Computed values

Crystal, Space group, System, Theory, Result
hexagonal ZrTi2, "P-6m2, no. 187", "(11-20) surface plane, d_slab = 7.0 Å", r2SCAN meta-GGA, nearest-neighbor distance averaged over all atoms 2.761 Å; separation of the film's two opposite outermost atomic planes 4.827 Å; minimum distance between any two atoms 2.606 Å
hexagonal TiTaSi2, "P-6m2, no. 187", "(11-20) surface plane, d_slab = 5.8 Å", DFT (PBEsol), nearest-neighbor distance averaged over all atoms 2.520 Å; separation of the film's two opposite outermost atomic planes 4.424 Å; minimum distance between any two atoms 2.498 Å
AgAl, P-6m2, "(11-20) surface, 7.3 Å film", DFT (PBEsol), nearest-neighbor distance averaged over all atoms 2.671 Å; separation of the film's two opposite outermost atomic planes 5.722 Å; minimum distance between any two atoms 2.643 Å
zircon-type ScPO4, -, "(110) surface plane, d_slab = 7.1 Å", DFT (PBE), nearest-neighbor distance averaged over all atoms 1.656 Å; separation of the film's two opposite outermost atomic planes 6.526 Å; minimum distance between any two atoms 1.548 Å
beta-Sn3N4, -, "(0001) surface plane, d_slab = 3.4 Å", DFT (PBEsol), nearest-neighbor distance averaged over all atoms 2.016 Å; separation of the film's two opposite outermost atomic planes 3.027 Å; minimum distance between any two atoms 2.002 Å
tetragonal ordered Ga0.2Al0.8As, "I-4, no. 82", "(100) surface plane, d_slab = 18.0 Å", DFT (PBEsol), nearest-neighbor distance averaged over all atoms 2.472 Å; separation of the film's two opposite outermost atomic planes 17.01 Å; minimum distance between any two atoms 2.433 Å
tetragonal InBiGaAlSb4, "I-4, no. 82", "(100) surface plane, d_slab = 15.9 Å", DFT (PBEsol), nearest-neighbor distance averaged over all atoms 2.720 Å; separation of the film's two opposite outermost atomic planes 15.60 Å; minimum distance between any two atoms 2.644 Å
hexagonal LiAg, "P6_3/mmc, no. 194", "(10-10) surface plane, d_slab = 10.2 Å", DFT (PBE), nearest-neighbor distance averaged over all atoms 2.726 Å; separation of the film's two opposite outermost atomic planes 9.825 Å; minimum distance between any two atoms 2.623 Å
monoclinic Fe3PtNi2, "C2/m, no. 12", "(100) surface plane, d_slab = 11.5 Å", DFT (PBEsol), nearest-neighbor distance averaged over all atoms 2.447 Å; separation of the film's two opposite outermost atomic planes 10.00 Å; minimum distance between any two atoms 2.361 Å
rhombohedral PbSnS2, "R-3m, no. 166", "(10-10) surface plane, d_slab = 4.8 Å", DFT (PBEsol), nearest-neighbor distance averaged over all atoms 2.612 Å; separation of the film's two opposite outermost atomic planes 4.045 Å; minimum distance between any two atoms 2.559 Å
tetragonal ordered Sn0.5Si0.5, "I-4m2, no. 119", "(100) surface plane, d_slab = 13.4 Å", DFT (PBE), nearest-neighbor distance averaged over all atoms 2.754 Å; separation of the film's two opposite outermost atomic planes 10.92 Å; minimum distance between any two atoms 2.727 Å
B1 AlN, -, "(110) surface plane, d_slab = 7.2 Å", DFT (PBEsol), nearest-neighbor distance averaged over all atoms 1.957 Å; separation of the film's two opposite outermost atomic planes 5.639 Å; minimum distance between any two atoms 1.936 Å
L10 NiFe, P4/mmm, "(101) surface, 6.2 Å film", DFT (PBE), nearest-neighbor distance averaged over all atoms 2.483 Å; separation of the film's two opposite outermost atomic planes 4.042 Å; minimum distance between any two atoms 2.481 Å
orthorhombic FeCoNi, "Imm2, no. 44", "(010) surface plane, d_slab = 7.0 Å", DFT (PBEsol), nearest-neighbor distance averaged over all atoms 2.426 Å; separation of the film's two opposite outermost atomic planes 5.227 Å; minimum distance between any two atoms 2.413 Å
orthorhombic ordered W0.5Mo0.5Si2, "Cmmm, no. 65", "(010) surface plane, d_slab = 15.8 Å", DFT (PBE), nearest-neighbor distance averaged over all atoms 2.575 Å; separation of the film's two opposite outermost atomic planes 14.25 Å; minimum distance between any two atoms 2.519 Å
rhombohedral ordered InSe0.5S0.5, "R3m, no. 160", "2D form, N = 3 layers", PBE+D3(BJ), nearest-neighbor distance averaged over all atoms 2.598 Å; thickness between the outermost atoms 21.64 Å; mean interlayer d-spacing 8.186 Å